Ca$_4$In$_2$O (I4$_1$/amd, no. 141), substitutional magnesium on the calcium site (13-fold site), substituted fraction x = 1/16 by HSE06 hybrid DFT -> density of states within about 0.4 eV of the Fermi level 0.224 states/eV per atom